formula; symmetry; functional; ΔH_mix relative to CaAgP (P-62m) and CaAgAs (P-62m) [meV atom⁻¹]
Ag6Ca6As5P; P-6; DFT (PBEsol); 0.662